DFT results

Formula & Symmetry & Case & Method & Remark & Result \\
\hline
TiSi2 & Fddd, #70 & one Br atom captured by the Ti monovacancy, Br coordinated by 4 Ti and 10 Si, one Si displaced from its site onto the Ti sublattice, vacancy formation energy included, Br referenced to Br2 gas and removed Ti to elemental Ti & r²SCAN & not checked against measurements & heat of solution without zero-point correction 5.60 eV; ZPE-corrected solution energy 5.62 eV \\
B2 LuAu & Pm-3m & r2SCAN structure & r²SCAN with spin–orbit coupling & - & ρ₀λ product (constant mean free path approximation) 11.3 ×10⁻¹⁶ Ω m² \\